Simulation summary

Cs$_{3}$B$_{6}$H$_{12}$Se$_{4}$Br in No. 186 by r²SCAN → elastic constant C$_{11}$ 22.1 GPa, elastic constant C$_{12}$ 6.2 GPa, elastic constant C$_{13}$ 7.5 GPa, elastic constant C$_{33}$ 26.7 GPa, elastic constant C$_{44}$ 7.8 GPa
Dy$_{2}$O$_{2}$(CN$_{2}$) in No. 164 by r²SCAN → K/G 4.80, longitudinal elastic wave velocity (v$_{l}$) 5.04 km s⁻¹, v$_{t}$ 2.03 km s⁻¹, average speed of sound 2.30 km s⁻¹, T$_{Debye}$ 285 K, minimum lattice thermal conductivity κ$_{min}$ 0.88 W/mK
RbMnCrF6 in P312 by r²SCAN+U → magnetic moment 0.89 μB per atom
6H-perovskite LiBa$_{3}$Os$_{2}$O$_{9}$ by r²SCAN → magnetic moment 0.20 μB per atom